The point defect La_Y in a sheet of yttrium iodide (YI3) (substituted fraction x = 1/8) was studied in PBEsol, where its ΔE_sub equals -0.2 eV.